Computed values

zinc-blende gallium(III) antimonide (No. 216), antimony-site sulfur (S_Sb), net charge +1 e / r2SCAN / S-Ga bond length (4 nearest Ga atoms): 2.55 Å / stretching force constant between sulfur and each of its 4 nearest gallium atoms: 1.3 eV/Å²